formula  space group  method  volume [Å³/atom]
Ca2HfSnN4  C2/m, #12  r2SCAN+rVV10  13.0